Calculated properties

Task: estimate the r2SCAN+rVV10 with HSE06 band edges result for Pm-3m KMgF3(100) on Pm-3m BaSnO3(100).
Answer: valence band offset of KMgF<sub>3</sub> with respect to BaSnO<sub>3</sub> -3.55 eV and conduction band offset of KMgF<sub>3</sub> with respect to BaSnO<sub>3</sub> 3.66 eV

Q: What does r2SCAN+rVV10 with HSE06 band edges give for the Sr<sub>3</sub>Sn<sub>2</sub>O<sub>7</sub>(100) [Cmcm]/BaTiO<sub>3</sub>(100) [P4mm] interface?
A: The valence band offset of Sr<sub>3</sub>Sn<sub>2</sub>O<sub>7</sub> with respect to BaTiO<sub>3</sub> is -0.454 eV and the conduction band offset of Sr<sub>3</sub>Sn<sub>2</sub>O<sub>7</sub> with respect to BaTiO<sub>3</sub> is 0.392 eV.

Q: What does r2SCAN+rVV10 with HSE06 band edges give for the SrO(100) [Fm-3m]/Sr<sub>3</sub>GeO(010) [Pnma] interface?
A: The valence band offset of SrO with respect to Sr<sub>3</sub>GeO is -3.40 eV and the conduction band offset of SrO with respect to Sr<sub>3</sub>GeO is 0.713 eV.

Q: What does r2SCAN+rVV10 with HSE06 band edges give for the BaSe(100) [Fm-3m]/Ag<sub>2</sub>ZnSiS<sub>4</sub>(010) [Pc] interface?
A: The valence band offset of BaSe with respect to Ag<sub>2</sub>ZnSiS<sub>4</sub> is 0.616 eV and the conduction band offset of BaSe with respect to Ag<sub>2</sub>ZnSiS<sub>4</sub> is 0.303 eV.

Task: estimate the r2SCAN+rVV10 with HSE06 band edges result for the Te(10-10) [P3<sub>1</sub>21]/ZrO<sub>2</sub>(110) [Fm-3m] interface.
Answer: valence band offset of Te with respect to ZrO<sub>2</sub> 2.03 eV and conduction band offset of Te with respect to ZrO<sub>2</sub> -2.56 eV

Task: estimate the r2SCAN+rVV10 with HSE06 band edges result for the InN(10-10) [P6<sub>3</sub>mc]/Cu<sub>2</sub>O(111) [Pn-3m] interface.
Answer: valence band offset of InN with respect to Cu<sub>2</sub>O -0.358 eV and conduction band offset of InN with respect to Cu<sub>2</sub>O -1.63 eV

Task: estimate the r2SCAN+rVV10 with HSE06 band edges result for the Ba<sub>3</sub>V<sub>2</sub>O<sub>8</sub>(0001) [R-3m]/Sr<sub>3</sub>V<sub>2</sub>O<sub>8</sub>(0001) [R-3m] interface.
Answer: valence band offset of Ba<sub>3</sub>V<sub>2</sub>O<sub>8</sub> with respect to Sr<sub>3</sub>V<sub>2</sub>O<sub>8</sub> -0.223 eV and conduction band offset of Ba<sub>3</sub>V<sub>2</sub>O<sub>8</sub> with respect to Sr<sub>3</sub>V<sub>2</sub>O<sub>8</sub> -0.114 eV

Q: What does r2SCAN+rVV10 with HSE06 band edges give for the Gd<sub>2</sub>O<sub>3</sub>(110) [Ia-3]/Cu<sub>3</sub>TaS<sub>4</sub>(110) [P-43m] interface (remark: 4f levels left out)?
A: The valence band offset of Gd<sub>2</sub>O<sub>3</sub> with respect to Cu<sub>3</sub>TaS<sub>4</sub> is -1.24 eV and the conduction band offset of Gd<sub>2</sub>O<sub>3</sub> with respect to Cu<sub>3</sub>TaS<sub>4</sub> is 1.31 eV.

Q: What does r2SCAN+rVV10 with HSE06 band edges give for the KF(100) [Fm-3m]/PdSe<sub>2</sub>(001) [Pbca] interface?
A: The valence band offset of KF with respect to PdSe<sub>2</sub> is -2.92 eV.

Task: estimate the r2SCAN+rVV10 with HSE06 band edges result for the MgO<sub>2</sub>H<sub>2</sub>(0001) [P-3m1]/SiC(111)B [F-43m] interface.
Answer: valence band offset of MgO<sub>2</sub>H<sub>2</sub> with respect to SiC -4.09 eV and conduction band offset of MgO<sub>2</sub>H<sub>2</sub> with respect to SiC 0.228 eV

Task: estimate the r2SCAN+rVV10 with HSE06 band edges result for the GaN(110) [F-43m]/CaMg<sub>2</sub>N<sub>2</sub>(0001) [P-3m1] interface.
Answer: valence band offset of GaN with respect to CaMg<sub>2</sub>N<sub>2</sub> -0.911 eV and conduction band offset of GaN with respect to CaMg<sub>2</sub>N<sub>2</sub> -1.21 eV

Task: estimate the r2SCAN+rVV10 with HSE06 band edges result for the BaF<sub>2</sub>(111) [Fm-3m]/MoO<sub>3</sub>(100) [Pnma] interface.
Answer: valence band offset of BaF<sub>2</sub> with respect to MoO<sub>3</sub> 0.660 eV and conduction band offset of BaF<sub>2</sub> with respect to MoO<sub>3</sub> 6.29 eV

Task: estimate the r2SCAN+rVV10 with HSE06 band edges result for the Al<sub>2</sub>O<sub>3</sub>(01-12) [R-3c]/LiZnN(100) [F-43m] interface, lattice match 2.
Answer: valence band offset of Al<sub>2</sub>O<sub>3</sub> with respect to LiZnN -2.55 eV and conduction band offset of Al<sub>2</sub>O<sub>3</sub> with respect to LiZnN 3.75 eV

Task: estimate the r2SCAN+rVV10 with HSE06 band edges result for P42/mnm MgF2(101) on Cmc21 Mg2PN3(100).
Answer: valence band offset of MgF<sub>2</sub> with respect to Mg<sub>2</sub>PN<sub>3</sub> -4.54 eV and conduction band offset of MgF<sub>2</sub> with respect to Mg<sub>2</sub>PN<sub>3</sub> -0.0580 eV

Task: estimate the r2SCAN+rVV10 with HSE06 band edges result for the SrTiO<sub>3</sub>(110) [Pm-3m]/MgSc<sub>2</sub>S<sub>4</sub>(110) [Fd-3m] interface, lattice match 2.
Answer: valence band offset of SrTiO<sub>3</sub> with respect to MgSc<sub>2</sub>S<sub>4</sub> -0.154 eV and conduction band offset of SrTiO<sub>3</sub> with respect to MgSc<sub>2</sub>S<sub>4</sub> 0.573 eV

Task: estimate the r2SCAN+rVV10 with HSE06 band edges result for the PbI<sub>2</sub>(0001) [P6<sub>3</sub>mc] [4H polytype]/LaBr<sub>3</sub>(10-10) [P6<sub>3</sub>/m] interface.
Answer: valence band offset of PbI<sub>2</sub> with respect to LaBr<sub>3</sub> 0.977 eV and conduction band offset of PbI<sub>2</sub> with respect to LaBr<sub>3</sub> -1.23 eV